ordered AlP₀.₅As₀.₅ (R3m, no. 160); PBEsol; lowest q = 0 optical phonon frequency ν_opt (minus sign if imaginary) 85.25 cm^-1; average high-frequency dielectric constant 8.899; static refractive index n(0) averaged over directions 2.983; optical birefringence (extraordinary minus ordinary) 0.000